Simulation summary

When ScInSb2B3N3Te6 [P3] is calculated with rev-vdW-DF2, the ΔEf is -0.76 eV/atom.
We ran r2SCAN on Sc3TiRh4SbTe3 [P-42m] and found that its ΔEf is -1.12 eV/atom.
When LiAl(CN2)2 [Pbcn] is calculated with B3LYP, the ΔEf is -0.61 eV/atom.
When K2Ag2Au [Immm] is calculated with r2SCAN+rVV10, the ΔEf is -0.08 eV/atom.